Calculated properties

r²SCAN gives Zn2AsBr (R3m) (+2.25% uniaxial strain along [11-20]) an energy difference ΔE with respect to the unstrained lattice of 2.450 meV per atom and a σ_uniaxial (tensile > 0) of 1.381 GPa.